Calculated properties

Calculations on AuNNb₂ (Cmcm) with GGA-PBEsol yield a formation energy of -0.78 eV per atom.
Calculations on As₂BeSi₃ (Cmc2₁) with r²SCAN yield a formation energy of -0.17 eV per atom.
With r²SCAN, we obtain for CmSi₆₂P (R3m) a formation energy of 0.03 eV per atom.
Calculations on BiRhO3 (Pnma) with r²SCAN yield a formation energy of -1.07 eV per atom.